DFT results

splitting of an adsorbed H2 molecule into 2 H adatoms on I-precovered Mo(110), I coverage 6.2 nm⁻², slab cell with a surface area of 1.12 nm² by r2SCAN+rVV10//rev-vdW-DF2 (remark: not checked against measurements) => ΔEr (each adsorbed species calculated separately) -1.19 eV
the reaction H2O2* → OOH* + H* on Rh(111) precovered with 1.9 (MeCp) per nm², 1.57 nm² cell by rev-vdW-DF2 (remark: not checked against measurements; an adsorbed state may be short-lived) => ΔEr (each adsorbed species calculated separately) -0.35 eV
cleavage of CH2CHCHC* into CHCHCHC* and H* on Al/Cu-terminated η2-CuAl(001) (setting with b shortest and a longest) by r2SCAN+rVV10//rev-vdW-DF2 (remark: not checked against measurements) => ΔEr (each adsorbed species calculated separately) 0.48 eV
the reaction CH3CH2OH* → CH2CH2OH* + H* on Ru(0001) precovered with 11.8 F per nm², 1.02 nm² cell by rev-vdW-DF2 (remark: not checked against measurements) => ΔEr (each adsorbed species calculated separately) 1.45 eV
N(CH3)2 ligand loss from adsorbed Al(N(CH3)2)3, Al(N(CH3)2)3* → Al(N(CH3)2)2* + N(CH3)2*, on the Al-terminated NiAl(100) surface by rev-vdW-DF2 (remark: this method puts whole depositions too far uphill) => ΔEr (each adsorbed species calculated separately) -0.37 eV
bare m-ZrO2(001), etch step *OH + *OH → *O + H2O(g) (H2O forming from OH and a neighbouring OH; once the site has reacted with 2 HCl), A_cell = 1.07 nm² by HSE06-D3(BJ)//r2SCAN+rVV10 (remark: not checked against measurements; the initial surface may have a lower form; the product is barely a minimum; the surface is metastable, as it has a lower form) => reaction energy to the adsorbed products, before desorption 1.29 eV
reaction Ti(N(CH3)2)2Cl2* + H* → Ti(N(CH3)2)Cl2* + HN(CH3)2* on Si/Ti-terminated C54-TiSi2(131) (axes a < b < c) by r2SCAN+rVV10//rev-vdW-DF2 (remark: this method puts whole depositions too far uphill) => ΔEr (each adsorbed species calculated separately) -1.14 eV
CHCCHCCH* + O* -> CHCCHCC* + OH* on Ir (100) by rev-vdW-DF2 (remark: not checked against measurements) => ΔEr (each adsorbed species calculated separately) 0.25 eV
Co(0001) whose terrace holds 1.2 F atoms per nm², etch step *Co + *F → CoF(g) (the Co is an adatom, and takes F from the terrace), 0.84 nm² slab cell by r2SCAN+rVV10 (remark: not checked against measurements; its electronic state is in doubt) => energy change to the adsorbed product in its lowest-energy binding mode found -0.31 eV
decomposition of *AlH(CH3)2 to *AlH(CH3) and *CH3 over Al-terminated θ-CuAl2(001) already covered by 6.8 I adatoms per nm², slab cell with a surface area of 1.46 nm² by rev-vdW-DF2 (remark: this method puts whole depositions too far uphill; the surface itself rearranges; an adsorbed state may be short-lived) => ΔEr (each adsorbed species calculated separately) 0.02 eV
amorphous Ga2O3, reaction Ga-O + H2S → Ga-SH + H-O of one molecule with one Ga-O bond, at one 1.79 Å bond picked for a low transition state and for a low product, with the attacked Ga bonded to 4 O, and the leaving O to 2 Ga at an angle of 103° to the bond by rev-vdW-DF2 on r2SCAN+rVV10 geometries (remark: the same calculation in r2SCAN+rVV10 missed its lab check on reaction energies; a learned potential made the glass; other bonds change too; the search is unsure in glasses with a metal; the molecule falls apart with next to no barrier; the attacked bond doesn't fully break) => overall reaction energy from the free gas molecule and guest-free glass to the product (negative if downhill) -0.84 eV
α-cristobalite SiO2(101) with 4.9 single silanols per nm², etch step (*CH2)SiF3 + HF(g) + NH3(g) → *CH3 + NH3(g) + SiF4(g) (HF breaking the last Si-C back bond, with NH3 as the proton's relay), 1.63 nm² cell by rev-vdW-DF2//r2SCAN+rVV10 (remark: not checked against measurements) => E(separated products) − E(separated reactants) -0.96 eV, energy of reaction for the most favourable site examined, with reactants and products at infinite separation -1.00 eV, adsorbed product complex energy with respect to the isolated reactants -1.54 eV, ΔE_des for removal of both gas-phase products 0.59 eV